Calculations on Sb4O4BrF3 (space group Pc) with r2SCAN+rVV10 yield a volume per atom of 17.7 Å3/atom.
Calculations on LiYVWO6 (space group R3) with r2SCAN+U with independent particles and r2SCAN+U's gap, at long wavelengths yield an IPA birefringence Δn(0) in the static limit of 0.063 and a static refractive index in the independent-particle approximation of 2.87.
Calculations on Magnéli phase Ti5O9 with derived from Berry phases for the Born charges (r2SCAN+U) yield a maximum principal-axis Born charge Z* for Ti of 8.26 e.
With linear response in r2SCAN, we obtain for Mg6B2N (space group P-6m2) (spin-orbit: if heavy) a λ of 0.23.